crystal & symmetry & system & theory & remark & result \\
\hline
cubic perovskite cesium cadmium fluoride & - & (001)-plane biaxial strain: -1.6% & DFT (PBEsol) & - & strain energy 3.516 meV atom⁻¹; average in-plane stress (σ_xx + σ_yy)/2 (tensile > 0) -2.264 GPa \\
CdHgSTe & P3m1 & -0.5% biaxial strain in the (0001) plane & SevenNet-l3i5 (machine-learned potential) & - & strain energy 0.310 meV atom⁻¹; average in-plane stress (σ_xx + σ_yy)/2 (tensile > 0) -0.316 GPa \\
ZrHf3O8 & C222 & +2% biaxial strain in the (010) plane & PET-OMat-S+D3(BJ) (machine-learned potential) & - & strain energy 10.21 meV atom⁻¹; average in-plane stress (σ_xx + σ_yy)/2 (tensile > 0) 5.783 GPa \\
orthorhombic tantalum pentoxide & Pmmn & +1% biaxial strain in (001), no Poisson relaxation & DFT (PBE) & - & strain energy 4.236 meV atom⁻¹; average in-plane stress (σ_xx + σ_yy)/2 (tensile > 0) 5.086 GPa \\
monoclinic TaNbO5 & P2/m & +1% biaxial strain in (100), no Poisson relaxation & SevenNet-0 (machine-learned potential) & - & strain energy 3.050 meV atom⁻¹; average in-plane stress (σ_xx + σ_yy)/2 (tensile > 0) 3.773 GPa \\
monoclinic TaNbP2 & Pc & +1.5% biaxial strain in (001), no Poisson relaxation & DFT (PBEsol) & - & strain energy 10.96 meV atom⁻¹; average in-plane stress (σ_xx + σ_yy)/2 (tensile > 0) 7.528 GPa \\
wurtzite AlP & P63mc & +2% uniaxial strain along [1-100] & PET-OMat-S+D3(BJ) (machine-learned potential) & - & strain energy 3.059 meV atom⁻¹; uniaxial stress σ (positive in tension) 2.478 GPa \\
orthorhombic CuAlNBr & I212121 & +1.6% biaxial strain in (001), no Poisson relaxation & PET-MAD-S 1.6 (machine-learned potential) & - & strain energy 6.219 meV atom⁻¹; average in-plane stress (σ_xx + σ_yy)/2 (tensile > 0) 3.667 GPa \\
trigonal CdZrCSe & P3m1 & +2% axial strain in the [0001] direction & PBE+D2 & - & strain energy 1.623 meV atom⁻¹; uniaxial stress σ (positive in tension) 1.141 GPa \\
MoSSe & - & 2D slab, biaxial in-plane strain ε = +1% & rSCAN & - & strain energy 2.825 meV atom⁻¹; average in-plane stress (tensile positive) 1.528 N/m \\
hexagonal silica & P6222 & -1.5% axial strain in the [0001] direction & DFT (PBE) & - & strain energy 0.969 meV atom⁻¹; uniaxial stress σ (positive in tension) -1.445 GPa \\
tetragonal CsBrF & I4/mmm & (001)-plane biaxial strain: -1.5% & PET-OMAD-S (machine-learned potential) & - & strain energy 1.614 meV atom⁻¹; average in-plane stress (σ_xx + σ_yy)/2 (tensile > 0) -0.583 GPa \\
orthorhombic MnCu3 & Cmmm & +0.75% axial strain in the [010] direction & SevenNet-0 (machine-learned potential) & not the ground state & strain energy 0.043 meV atom⁻¹; uniaxial stress σ (positive in tension) 0.161 GPa \\
orthorhombic SrTaNb2O6 & Amm2 & -0.8% axial strain in the [001] direction & SevenNet-l3i5 (machine-learned potential) & - & strain energy 0.531 meV atom⁻¹; uniaxial stress σ (positive in tension) -1.626 GPa \\
hexagonal tungsten disulfide & P63/mmc & (0001)-plane biaxial strain: +4.5% & SevenNet-0+D3(BJ) (machine-learned potential) & - & strain energy 57.17 meV atom⁻¹; average in-plane stress (σ_xx + σ_yy)/2 (tensile > 0) 10.83 GPa \\
WMoS4 & - & sheet, +1% biaxial strain in its plane & Stillinger-Weber (force field) & - & strain energy 2.494 meV atom⁻¹; average in-plane stress (tensile positive) 1.382 N/m \\
hexagonal AlBNP & P-6m2 & +2% biaxial strain in (0001), no Poisson relaxation & PBE+D3 & - & strain energy 19.93 meV atom⁻¹; average in-plane stress (σ_xx + σ_yy)/2 (tensile > 0) 10.31 GPa \\
TiTaRuCu & F-43m & -2.4% biaxial strain in the (001) plane, other dimensions held & PET-OMAD-S (machine-learned potential) & - & strain energy 20.49 meV atom⁻¹; average in-plane stress (σ_xx + σ_yy)/2 (tensile > 0) -9.822 GPa \\
monoclinic SnSi3O8 & C2/m & -3% biaxial strain in (010), no Poisson relaxation & rigid-ion Morse (force field) & - & strain energy 36.21 meV atom⁻¹; average in-plane stress (σ_xx + σ_yy)/2 (tensile > 0) -22.77 GPa \\
tetragonal CoIn3 & P42/mnm & (001)-plane biaxial strain: +0.75% & PET-OMAD-S (machine-learned potential) & - & strain energy 0.822 meV atom⁻¹; average in-plane stress (σ_xx + σ_yy)/2 (tensile > 0) 0.871 GPa \\
monoclinic Ga3AlO6 & Cm & +1.5% axial strain in the [001] direction & DFT (PBE) & - & strain energy 1.654 meV atom⁻¹; uniaxial stress σ (positive in tension) 3.401 GPa \\
monoclinic GeSi5 & Cm & +2.4% biaxial strain in (001), no Poisson relaxation & DFT (PBEsol) & - & strain energy 15.69 meV atom⁻¹; average in-plane stress (σ_xx + σ_yy)/2 (tensile > 0) 4.512 GPa \\
orthorhombic MnFeNi2 & Pmmm & -3.6% uniaxial deformation along [001], cell otherwise fixed & MEAM (force field) & doubtful: it relaxed to a cell whose proportions differ from the given one's by over 8% & strain energy 14.43 meV atom⁻¹; uniaxial stress σ (positive in tension) -11.79 GPa \\
orthorhombic In2GaAlSbAs3 & Pmm2 & -1% axial strain in the [010] direction & PW91 & - & strain energy 0.641 meV atom⁻¹; uniaxial stress σ (positive in tension) -0.750 GPa \\
CaRh2O4 & Fd-3m & +3% shear strain between [001] and [110] & PET-OMat-S+D3(BJ) (machine-learned potential) & - & strain energy 1.588 meV atom⁻¹; tangential stress 1.492 GPa \\
trigonal InFe2GaO6 & P-3m1 & +1.5% biaxial strain in (10-10), no Poisson relaxation & MACE-MPA-0 (machine-learned potential) & - & strain energy 4.849 meV atom⁻¹; average in-plane stress (σ_xx + σ_yy)/2 (tensile > 0) 4.282 GPa \\
spinel tricobalt tetrasulfide & - & (110)-plane biaxial strain: -0.75% & PET-MAD-S 1.6 (machine-learned potential) & - & strain energy 0.833 meV atom⁻¹; average in-plane stress (σ_xx + σ_yy)/2 (tensile > 0) -1.369 GPa \\
orthorhombic titanium monoboride & Pnma & +2% biaxial strain in (001), no Poisson relaxation & PET-MAD-S 1.6 (machine-learned potential) & - & strain energy 11.42 meV atom⁻¹; average in-plane stress (σ_xx + σ_yy)/2 (tensile > 0) 8.294 GPa \\
trigonal Cd4S3Te & P3m1 & (0001)-plane biaxial strain: -2.4% & PET-MAD-S 1.6 (machine-learned potential) & - & strain energy 8.498 meV atom⁻¹; average in-plane stress (σ_xx + σ_yy)/2 (tensile > 0) -2.090 GPa \\
MoTe2 & - & sheet, +0.8% biaxial strain in its plane & MACE-MPA-0 (machine-learned potential) & - & strain energy 1.312 meV atom⁻¹; average in-plane stress (tensile positive) 0.692 N/m \\
tetragonal SrHfO3 & I4/mcm & +0.75% uniaxial strain along [100] & DFT (PBE) & - & strain energy 0.452 meV atom⁻¹; uniaxial stress σ (positive in tension) 1.577 GPa \\
zinc oxide & - & +3% axial strain in the [0001] direction & rigid-ion Morse (force field) & - & strain energy 3.531 meV atom⁻¹; uniaxial stress σ (positive in tension) 3.501 GPa \\